Computed values

| Crystal | Symmetry | Case | Method | Surface energy [J/m²] |
|---|---|---|---|---|
| hexagonal N3 Ru1 Ta2(101̄0) surface | P6̄2m | slab thickness = 4.4 Å | PET-OMAD-S (machine-learned potential) | 3.34 |
| orthorhombic Co5 Ta1(100) surface | Cmmm | slab thickness = 7.1 Å | PET-OMat-S (machine-learned potential) | 2.66 |